Computed values

Compound & Case & Method & Remark & Excess specific resistance relative to the clean boundary [fΩ m²] & AR [fΩ m²] & Mean electron reflection probability [%] & Specific Landauer conductance (per unit area) [×10¹⁵ S/m²] \\
\hline
P at the Σ9 (114)[1-10] symmetric tilt grain boundary in fcc Cu & substituting for Cu, 3.69 solute atoms per nm² & r²SCAN + Landauer transport & this method missed its lab check on pure metals' clean boundaries; a lower structure may exist; may not be converged & 0.266 & 0.384 & 30.3 & 0.7889 \\
C solute at the Σ19(116)[11̄0] symmetric tilt GB in bcc W & interstitial, 1.62 solute atoms/nm² & r²SCAN + Landauer transport & this method missed its lab check on pure metals' clean boundaries; the functionals differ widely on the added resistance; may not be converged & -0.16 & 1.15 & 50.1 & 0.4377 \\
Cu-doped Σ3 (112)[11̄0] symmetric tilt grain boundary of fcc Rh & substitutional at Rh site, 1.41 solute atoms/nm² & r²SCAN + Landauer transport & this method missed its lab check on pure metals' clean boundaries; may not be converged & 0.031 & 0.399 & 48.0 & 1.203 \\